At the HSE06-D3(BJ)//r²SCAN+rVV10 level, the etch step (*Ge)3Ge(NH2) + H2O(g) → (*Ge)2Ge(NH2)(OH) + *GeH (H2O breaking the Ge-Ge back bond) on (111)-oriented germanium in which every top surface atom carries one H atom (1.25 nm² slab model) (remark: not checked against measurements) shows an E$_{ads}$ = E(surface + reactant) − E(surface) − E(reactant) of -0.34 eV and a relative energy of the product (separated reactants = 0) of 0.90 eV. At the RPBE//r²SCAN+rVV10 level, the reaction O-Ti(OEt)3* + H2O → O-Ti(OH)(OEt)2* + EtOH (co-reactant's ligand exchange; following O-H* + Ti(OEt)4 → O-Ti(OEt)3* + EtOH; the grafted Ti is bonded to one O of the surface) on α-cristobalite SiO2(101) with 4.9 single silanols per nm² (1.63 nm² cell) (remark: not checked against measurements) shows an E(pre-reaction complex) − E(surface) − E(gas-phase reactant) of -0.28 eV, a reaction energy from separated reactants to separated products of -0.09 eV, a net energy change from isolated reactants to isolated products at the most favorable site examined of -0.14 eV, a pre-desorption reaction energy E$_{rxn}$ (vs. separated reactants) of -0.08 eV and a desorption energy of the gaseous byproduct of -0.01 eV.